Simulation summary

tetragonal La3Cd2 [I4/mmm, tetragonal]
functional: AM05
volume: 29.8 Å³ per atom